DFT results

HfTi2MoN4 (space group P-3m1, #164) by PET-OMAD-S (machine-learned potential) -> bulk modulus 274 GPa
MgZrN2 (space group I41/amd), (110) surface, 11.0 Å film by DFT-PBEsol -> electron affinity 3.1 eV
W3P2N (space group P-62c, #190) by SevenNet-l3i5 (machine-learned potential) -> bulk modulus 298 GPa
RbHgBr3 (space group C2/m, #12) by DFT (LDA) -> mean electron effective mass 0.38 electron masses
LiLa2FeO6 (space group R-3, #148), substitutional silver on the iron site, sublattice concentration 1/4 by DFT-HSE06 (remark: not the ground state) -> theoretical widest gap near the Fermi level 2.599 eV, theoretical gap between filled and empty levels 2.599 eV, net spin moment of the cell 9 μB, largest spin moment on one atom 2.722 μB
Ag7Al (space group P4/mmm, #123), substitutional zinc on the aluminum site, sublattice concentration 1/4 by r²SCAN+rVV10 -> substitution energy 0.0 eV
Sc3Te4 (space group Cmmm, #65), substitutional vanadium on the scandium site (site 1 of 2), sublattice concentration 1/12 by DFT-r2SCAN -> substitution energy 1.9 eV
cubic Laves phase NbCr2, substitutional magnesium on the niobium site, sublattice concentration 1/8 by DFT-HSE06 (remark: doubtful: it includes the strain energy of another functional's geometry) -> substitution energy 0.8 eV